{"compound": "a-InGaZnO4", "system": "O atom (bonded to 2 In and 1 Zn; to 3 In and 1 Zn without the defect; 2.26 Å from the defect) at interstitial H (charge -1; as a hydroxyl; nearest metals Ga at 2.7 Å, In at 2.8 Å, In at 2.8 Å, Zn at 2.9 Å and In at 2.9 Å)", "method": "r2SCAN", "remark": "not checked against measurements; a learned potential made the glass; it may ionize in a larger cell; metals trap two of the electrons, and in HSE06 such forms are almost never as stable as charge +1; without the cell's charged background, about 0.2 eV higher per unit of positive charge; with the core hole its sign may differ", "ΔE_B(O 1s, initial state) with respect to the pristine-film O average [eV]": -0.74, "initial-state O 1s core-level binding energy shift relative to the same atom in the defect-free structure [eV]": -1.03}